Simulation summary

alpha-cristobalite SiO$_{2}$ (101) surface carrying 4.9 × 10¹⁴ single silanols/cm², band of the Si-O stretch of OH bonded to Si (mixed with the motion of the slab's own bonds; bend of OH bonded to Si; the lower in wavenumber of 2 such; one mode per cell) at the reacting site after the step O-HfI3* + H2S → O-HfI2(SH)* + HI (earlier: HfI4 binds at O-H and loses I as HI), in-plane cell area of 1.6 nm²; DFT-PBEsol (remark: the product may have lower forms); d$_{avg}$ of the bonds involved in the stretching mode: 1.624 Å
β-Si3N4(0001) with 6.0 NH2 and 6.0 NH per nm², band of the antisymmetric Si-N stretch of NH2 bonded to two Si (one mode per cell) at the reacting site after the step N-H* + MoF6 → N-MoF5* + HF, 1.5 nm² cell; rev-vdW-DF2 (remark: other bonds also changed, which the equation doesn't show; the product may have lower forms); d$_{avg}$ of the bonds involved in the stretching mode: 1.832 Å
aminated monoclinic HfO2(001), with 3.8 bridging NH2 and 3.8 bridging OH per nm², band of the O-H stretch of hydrogen-bonded OH bonded to two Hf (3 modes per cell) at the reacting site before the step N-H* + HfCl4 → N-HfCl3* + HCl, 1.1 nm² cell; DFT-PBEsol; d$_{avg}$ of the bonds involved in the stretching mode: 1.020 Å
otherwise H-saturated Si(110) surface, band of the Si-H stretch of SiH bonded to Ge and two Si (one mode per cell) at the reacting site after the step B2H6(g) → BH3* + BH3(g) (at two bonded surface atoms (bare Ge and bare Ge)), in-plane cell area of 1.3 nm²; rev-vdW-DF2 (remark: the product may have lower forms); d$_{avg}$ of the bonds involved in the stretching mode: 1.508 Å
hydroxylated MgO(111), with 13.1 bridging OH per nm², band of the Mo-O stretch of O bonded to three Mg and Mo (mixed with the symmetric Mg-O stretch of O bonded to three Mg and Mo; skeletal bend at Mg bonded to six O; one mode per cell) at the reacting site after the step O-H* + MoO2Cl2 → O-MoO2Cl* + HCl, 0.9 nm² cell; rev-vdW-DF2 (remark: the product may have lower forms); d$_{avg}$ of the bonds involved in the stretching mode: 1.859 Å
amorphous InGaZnO4 with 6.9 OH per nm², band of the antisymmetric W-O stretch of O bonded to Ga and W (mixed with the Ga-O stretch of O bonded to Ga and W; one mode per cell) at the reacting site after the step O-H* + O-WF5* → (O)2WF4* + HF (earlier: WF6 binds at O-H and loses F as HF), 1.2 nm² cell; DFT-PBEsol (remark: one small patch, and a learned potential made the glass; the product may have lower forms); d$_{avg}$ of the bonds involved in the stretching mode: 1.820 Å
hydroxyl-covered (0001) face of alpha-Al$_{2}$O$_{3}$ with 15.3 bridged OH groups/nm², band of the O-H stretch of hydrogen-bonded OH bonded to Hf (one mode per cell) at the reacting site after the step O-H* + O-Hf(OH)3* → (O)2Hf(OH)2* + H2O (earlier: HfCl4 binds at O-H and loses Cl as HCl, then H2O replaces the grafted group's Cl with OH, releasing HCl (three times)), in-plane cell area of 1.4 nm²; rev-vdW-DF2 (remark: the product may have lower forms); d$_{avg}$ of the bonds involved in the stretching mode: 0.977 Å
clean (0001) surface of ruthenium, band of the Mo-O stretch of O bonded to Mo (one mode per cell) at the reacting site after the step MoO2Cl* → MoO2* + Cl* (earlier: MoO2Cl2 dissociates at its bond to Cl), in-plane cell area of 1.0 nm²; DFT-PBEsol (remark: the product may have lower forms); d$_{avg}$ of the bonds involved in the stretching mode: 1.702 Å